1. amorphous phase of In-Ga-Zn-O with 5:1:3 cation stoichiometry, In atom (neighbours O at 2.15, 2.15, 2.17, 2.21, 2.22 and 2.44 Å; nearest metal In at 3.24 Å; 2.68 Å from the defect) at interstitial H (charge +1; as a hydroxyl; nearest metals Zn at 2.3 Å, In at 2.6 Å, In at 2.7 Å, In at 2.7 Å and Zn at 3.0 Å): LAK ΔSCF on r2SCAN geometries (remark: not checked against measurements; a learned potential made the glass; without the cell's charged background, about 0.2 eV higher per unit of positive charge) In 3d binding energy relative to the average for indium in the defect-free film 0.30 eV
2. CaCoSi (P4/nmm), r2SCAN structure: r2SCAN + Boltzmann transport with a constant mean free path (remark: this method missed its lab check; without dispersion, so weakly bound layers or chains may lie too far apart) ordinary R_H at 295 K (H ∥ a, low-field limit, negative if electron-like) 3.74 ×10⁻¹⁰ m³/C, R_H (ordinary, B → 0, B ∥ c, T = 295 K, negative if electron-like) 2.19 ×10⁻¹⁰ m³/C, direction-averaged ordinary low-field Hall coefficient R_H at 295 K (negative for electrons) 3.22 ×10⁻¹⁰ m³/C
3. amorphous InGaZnO4, O atom (neighbours Ga at 1.85 Å (which has 4 O), Ga at 1.89 Å (4 O), Zn at 1.93 Å (4 O)), defect-free, quenched sample 5: DFT (r2SCAN) (remark: not checked against measurements; a learned potential made the glass) initial-state ΔBE(O 1s) vs. the O mean in the defect-free film 0.51 eV
4. monoclinic HfO2, Ta_Hf–H_i center, charge 0, C1 symmetry, local vibrational mode: the 2nd highest of 3: RPBE at r2SCAN's lattice harmonic wavenumber 1245 cm-1
5. adsorbed F2 on a fluorinated wz-ZnO (10-10) surface carrying 11.9 F atoms per nm², coverage 0.75 per nm², reacted: split into 2 × F (on Zn), 1 F-F bond opened: HSE06-D3//r2SCAN+rVV10 (remark: not checked against measurements; the surface is metastable, as it has a lower form; other products may be lower) adsorption energy of the reacted state relative to the gas-phase molecule (negative if exothermic) -3.24 eV
6. [VF6]3- in aqueous media, octahedral structure, 2S + 1 = 3: ωB97M-V/SMD//B3LYP-D4 with no outer waters intrinsic atomic orbital partial charge on vanadium 1.57 e, mean q_IAO per F ligand -0.76 e, unpaired spin population on the V atom 1.89
7. freestanding ZrO2 membrane with (001) faces and 8 cation layers, derived from the polar oIII polymorph (Pca2_1), c as the polar axis, uptake of 2 H2O per surface plus transfer of 1 H⁺ from the positive to the negative surface, cell area 27 Å²: r2SCAN+rVV10 (remark: not checked against measurements) cation interlayer relaxation Δd_1,2 vs. bulk (counted from the P+ surface) -0.3 %, cation interlayer relaxation Δd_2,3 vs. bulk (counted from the P+ surface) -0.6 %, cation interlayer relaxation Δd_3,4 vs. bulk (counted from the P+ surface) -0.2 %, cation interlayer relaxation Δd_4,5 vs. bulk (counted from the P+ surface) -0.2 %, cation interlayer relaxation Δd_5,6 vs. bulk (counted from the P+ surface) -0.2 %, cation interlayer relaxation Δd_6,7 vs. bulk (counted from the P+ surface) 0.1 %
8. gaseous Mo(CO)4(NH3), name: amminetetracarbonylmolybdenum: PBE0-D3(BJ)//ωB97X-D3(BJ) (remark: not checked against measurements) vertical IP 7.64 eV, adiabatic ionization energy 7.42 eV, vertical electron affinity EA_v 0.96 eV, adiabatic electron affinity EA_ad 1.14 eV, VDE (anion) 1.41 eV